First-principles data

Formula & Space group & System & Theory & Remark & Result \\
\hline
InGaZnO₄ quenched into the amorphous state at 270 K ps⁻¹ & - & O atom (bonded to 1 In and 3 Zn; 3.99 Å from the defect) at an O vacancy with one H 3.5 Å away (charge -1; as H on metal; the missing O was bonded to 1 In and 3 Zn; the metals nearest to the vacant site are In at 1.6 Å, In at 1.8 Å, Zn at 2.0 Å, Zn at 3.6 Å and In at 3.9 Å) & DFT (r2SCAN) & not checked against measurements; a learned potential made the glass; metals trap two of the electrons, and in HSE06 such forms are almost never as stable as charge +1; includes a lasting rearrangement of the glass; without the cell's charged background, about 0.2 eV higher per unit of positive charge; with the core hole its sign may differ & initial-state chemical shift of the O 1s binding energy from its mean in the defect-free film -0.14 eV; O 1s binding energy shift in the initial-state approximation, relative to the same atom without the defect 0.18 eV \\
the gas-phase protolysis PtF6 + CH3OH → Pt(CH3O)F5 + HF & - & - & PBE0-D3(BJ)//ωB97X-D3(BJ) & the same calculation in ωB97M-V missed its lab check on activation energies; strong spin-orbit coupling is left out & TS enthalpy at 298 K vs. separated reactants (triplet path, step 2 of 2) -28.7 kJ mol⁻¹ \\
a free-standing (100) film of 6 cation layers cut from polar orthorhombic (Pca21) HfO2 & - & polar axis c, 1×2 cell, bare, doped with 2 Lu for Hf and 1 O vacancy per 51 Å² cell, dopants in the second cation layer & r2SCAN on r2SCAN+rVV10 geometries & not checked against measurements & solution energy of Lu taking up bixbyite Lu₂O₃ and giving off monoclinic HfO₂ 0.488 eV per Lu; doping-induced change in the vacuum level difference (dopant-side surface minus opposite surface) -0.42 eV \\
polar orthorhombic (Pca21) Hf₀.₅Zr₀.₅O₂ with Sr on 3.12% of the cation sites and compensating vacancies on 1.56% of the O sites & - & (001) film at +3% biaxial strain, one quasi-random Zr16Hf15SrO63 cell, uniform polarization reversal with oxygen crossing the cation planes, through Pbcm & HSE06 on r2SCAN+rVV10 geometries & - & calculated electronic band gap (at the transition state) 4.44 eV \\
alpha-Al₂O₃ & #167 & manganese-on-aluminum substitution, charge -1, spin 5/2, about C3 symmetry, nucleus: O with 3 Al at 1.81 to 1.93 Å and 1 Mn at 2.21 Å, 2.21 Å from the atom with the most spin, mean of 3 alike & hybrid DFT (HSE06) & - & p-projected spin magnetization within the atom's PAW sphere 0.028 electrons \\
Co_3 cluster on the clean InP(110) surface & - & lowest form found, including any reaction with the surface & rev-vdW-DF2 & the same calculation in r2SCAN+rVV10 missed its lab check; may include a change of the surface itself; an atom lies within the surface; it reacts with the surface, and a lower structure may well be missing & energy per atom relative to the bulk metal 0.65 eV \\
amorphous In-Ga-Zn oxide (In:Ga:Zn = 3:1:1) & - & O atom (bonded to 2 In and 1 Ga; to 1 In and 1 Ga without the defect; 3.54 Å from the defect) at an O vacancy holding two H (charge 0; as two H on metals; the missing O was bonded to 1 In and 2 Ga; nearest metals Ga at 2.0 Å, Ga at 2.2 Å, In at 2.7 Å, In at 3.4 Å and In at 3.6 Å) & DFT (r2SCAN) & such values missed their lab check; a learned potential made the glass & electric quadrupole coupling constant C_Q of the O-17 nucleus 5.67 MHz; asymmetry parameter of the nuclear quadrupole interaction 0.42 \\
α-cristobalite SiO2(101) with 4.9 single silanols per nm² & - & band of the O-H stretch of hydrogen-bonded OH bonded to Si (one mode per cell) at the reacting site after the step O-Hf(OMe)3* → O-HfH(OMe)2* + H2C=O (earlier: Hf(OMe)4 monomer binds at O-H and loses OMe as MeOH), 1.6 nm² cell & DFT-PBEsol & not checked against measurements; another conformer than in r2SCAN+rVV10; the product may have lower forms; rough, from few k-points & IR intensity per cell summed over both in-plane directions 1600 km/mol \\
1 ML H(fcc)/Ru(0001) & - & F atom (bonded to C) of intact adsorbed CF, coverage 0.99 per nm² & r2SCAN+rVV10 & at best metastable, as a reacted form is lower; a bond of the surface opens & bond distance R(F–C) 1.32 Å; height along the surface normal, measured from the adsorbate-free slab's topmost heavy atom 2.7 Å \\
monoclinic HfO₂ & - & lutetium-lutetium pair (Lu_Hf–Lu_Hf), charge -1, spin 1/2, about C1 symmetry, nucleus: O with 3 Hf at 2.05 to 2.15 Å, 2.68 Å from the atom with the most spin & PBEsol on HSE06 geometries & this charge is never the stable one & ¹⁷O isotropic hyperfine coupling constant -8.01 MHz; ¹⁷O anisotropic HFCC A_aniso (A∥ = A_iso + 2A_aniso) -15.9 MHz; ¹⁷O quadrupolar coupling constant CQ -1.57 MHz; local spin population from Voronoi analysis 0.102 electrons \\
Ga1 N1 & - & interstitial iron, charge +1, 3 unpaired electrons & DFT (r2SCAN) & - & on-site IFC of Fe (softest axis) 10.3 eV/Å²; intermediate principal on-site spring constant k_mid of iron 13.9 eV/Å²; on-site force constant of Fe along the stiffest direction 13.9 eV/Å² \\
cubic Y₂O₃ & - & silicon-germanium pair (Si_Y–Ge_Y), charge 0, on the Y site with 6 O at 2.25 to 2.33 Å and the Y site with 6 O at 2.28 Å, atom: O with 1 Si at 1.65 Å and 2 Y at 2.46 to 2.54 Å, 1.6 Å from the defect & DFT (r2SCAN) & - & ground-state Bader charge of O -1.59 e; Bader charge difference Δq of O (defective minus pristine crystal) -0.12 e \\